Computed values

With PET-OMat-S (machine-learned potential), we obtain for RbBiTe2 (space group R-3m) a frequency of the lowest Γ-point optical mode (negative values denote imaginary frequencies) of 50.92 1/cm. With r2SCAN meta-GGA, we obtain for rhombohedral RbSbTe2 (space group No. 160) a frequency of the lowest Γ-point optical mode (negative values denote imaginary frequencies) of 51.40 1/cm, an average lattice thermal conductivity at 300 K of 0.895 W/(m K), a basal-plane (⊥ c) lattice thermal conductivity at T = 300 K of 0.978 W/(m K), a κph ∥ c at 300 K of 0.730 W/(m K) and a directionally averaged lattice thermal conductivity at 300 K without isotope scattering of 0.897 W/(m K). Calculations on monoclinic PdCu2 (space group No. 12) (at 4 GPa) with DFT (PBEsol) yield a frequency of the lowest Γ-point optical mode (negative values denote imaginary frequencies) of 115.2 1/cm. Calculations on trigonal B4P3Sb (space group No. 156) with MACE-MPA-0 (machine-learned potential) yield a frequency of the lowest Γ-point optical mode (negative values denote imaginary frequencies) of 85.95 1/cm. Calculations on trigonal HfZrSnSe6 (space group No. 149) (-0.5% biaxial strain in the (0001) plane) with PET-OMat-S+D3(BJ) (machine-learned potential) yield a frequency of the lowest Γ-point optical mode (negative values denote imaginary frequencies) of 41.40 1/cm. Calculations on tetragonal Sc4ZrCu (space group No. 123) with SevenNet-l3i5 (machine-learned potential) yield a frequency of the lowest Γ-point optical mode (negative values denote imaginary frequencies) of 65.34 1/cm. With r2SCAN meta-GGA, we obtain for orthorhombic ZnCdSe2 (space group No. 26) a frequency of the lowest Γ-point optical mode (negative values denote imaginary frequencies) of 37.23 1/cm. Calculations on tetragonal Cd2GeS4 (space group No. 82) with DFT (PBEsol) yield a frequency of the lowest Γ-point optical mode (negative values denote imaginary frequencies) of 64.09 1/cm. Calculations on tetragonal CdNbNi2 (space group No. 123) (on the lattice of CdNbPt2) with BEEF-vdW yield a frequency of the lowest Γ-point optical mode (negative values denote imaginary frequencies) of 53.03 1/cm. Calculations on rhombohedral Cu6Te3Se (space group No. 146) with DFT (PBEsol) yield a frequency of the lowest Γ-point optical mode (negative values denote imaginary frequencies) of 47.50 1/cm. With r2SCAN meta-GGA, we obtain for rhombohedral NaRhS2 (space group No. 166) a frequency of the lowest Γ-point optical mode (negative values denote imaginary frequencies) of 133.7 1/cm, a direction-averaged optical dielectric constant of 9.603 and an isotropically averaged refractive index n(λ → ∞) of 3.099. Calculations on trigonal discandium carbide (space group No. 164) (-1% biaxial strain in the (0001) plane) with DFT (PBEsol) yield a frequency of the lowest Γ-point optical mode (negative values denote imaginary frequencies) of 213.9 1/cm. With r2SCAN meta-GGA, we obtain for tetragonal LaNiO2 (space group No. 123) (-3% biaxial strain in the (100) plane, other dimensions held) (remark: doubtful) a frequency of the lowest Γ-point optical mode (negative values denote imaginary frequencies) of 117.7 1/cm. Calculations on Sn2Pb3Si3 (space group Cmm2) with HSE06 hybrid DFT yield a frequency of the lowest Γ-point optical mode (negative values denote imaginary frequencies) of 20.84 1/cm. Calculations on cubic HfAuZn2 (space group No. 216) with DFT-LDA yield a frequency of the lowest Γ-point optical mode (negative values denote imaginary frequencies) of 119.0 1/cm. With DFT (PBEsol), we obtain for tetragonal MgIr2In (space group No. 123) a frequency of the lowest Γ-point optical mode (negative values denote imaginary frequencies) of 65.80 1/cm, a phonon resistivity ρph perpendicular to c at T = 300 K of 3.581 uOhm cm, a 300 K lattice-scattering resistivity along c of 3.489 uOhm cm, an EPC constant λ of 0.114 and a conduction-electron mean free path at 300 K of 34.39 nm. Calculations on rhombohedral In5Al2As4P3 (space group No. 160) (+2.25% shear strain between [1-100] and [0001]) with PET-MAD-S 1.6 (machine-learned potential) yield a frequency of the lowest Γ-point optical mode (negative values denote imaginary frequencies) of 28.42 1/cm. With DFT (PBEsol), we obtain for tetragonal KF2 (space group No. 139) a frequency of the lowest Γ-point optical mode (negative values denote imaginary frequencies) of -104.0 1/cm. With DFT (PBEsol), we obtain for orthorhombic Cd2MgS2Se (space group No. 44) a frequency of the lowest Γ-point optical mode (negative values denote imaginary frequencies) of 52.17 1/cm, an average lattice thermal conductivity at 300 K of 7.417 W/(m K) and a directionally averaged lattice thermal conductivity at 300 K without isotope scattering of 7.609 W/(m K). With HSE06 hybrid DFT, we obtain for hexagonal NbRu5 (space group No. 189) a frequency of the lowest Γ-point optical mode (negative values denote imaginary frequencies) of 157.2 1/cm. With r2SCAN meta-GGA, we obtain for monoclinic Rb4HCl2Br (space group No. 10) (+1% uniaxial strain along [100], other dimensions held) a frequency of the lowest Γ-point optical mode (negative values denote imaginary frequencies) of 36.60 1/cm. Calculations on CsHBrI (space group Pm) with PET-MAD-S 1.6 (machine-learned potential) yield a frequency of the lowest Γ-point optical mode (negative values denote imaginary frequencies) of 33.06 1/cm. With DFT (PBEsol), we obtain for orthorhombic Ni4GaAlSn2 (space group No. 47) a frequency of the lowest Γ-point optical mode (negative values denote imaginary frequencies) of 30.05 1/cm. Calculations on trigonal MgZnO2 (space group No. 164) (+1% uniaxial strain along [0001]) with DFT (PBEsol) yield a frequency of the lowest Γ-point optical mode (negative values denote imaginary frequencies) of 80.95 1/cm, an average lattice thermal conductivity at 300 K of 6.012 W/(m K), a basal-plane (⊥ c) lattice thermal conductivity at T = 300 K of 7.227 W/(m K), a κph ∥ c at 300 K of 3.583 W/(m K) and a directionally averaged lattice thermal conductivity at 300 K without isotope scattering of 6.128 W/(m K). With r2SCAN+D3(BJ), we obtain for triclinic H2InCl5 (space group No. 1) a frequency of the lowest Γ-point optical mode (negative values denote imaginary frequencies) of 47.41 1/cm. With r2SCAN meta-GGA, we obtain for tetragonal Pd2PtAu (space group No. 123) a frequency of the lowest Γ-point optical mode (negative values denote imaginary frequencies) of 69.46 1/cm. With DFT (PBEsol), we obtain for orthorhombic In4GaN5 (space group No. 71) a frequency of the lowest Γ-point optical mode (negative values denote imaginary frequencies) of -168.7 1/cm. Calculations on cubic KBa2ReO6 (space group No. 225) with DFT (PBEsol) yield a frequency of the lowest Γ-point optical mode (negative values denote imaginary frequencies) of -169.1 1/cm, a direction-averaged optical dielectric constant of 4.423, an isotropically averaged refractive index n(λ → ∞) of 2.103 and a signed birefringence (nε − nω) of 0.000. With DFT (PBEsol), we obtain for Cu2CdSiSeTe3 (space group Cm) a frequency of the lowest Γ-point optical mode (negative values denote imaginary frequencies) of 41.11 1/cm. Calculations on orthorhombic Ca2ZnTe2S (space group No. 71) with BEEF-vdW yield a frequency of the lowest Γ-point optical mode (negative values denote imaginary frequencies) of -116.5 1/cm. With r2SCAN meta-GGA, we obtain for Cr7Ge (space group Pm-3) (+0.5% biaxial strain in the (001) plane) a frequency of the lowest Γ-point optical mode (negative values denote imaginary frequencies) of 159.1 1/cm. Calculations on NbZrSnSe6 (space group R3) with rVV10 yield a frequency of the lowest Γ-point optical mode (negative values denote imaginary frequencies) of 46.50 1/cm.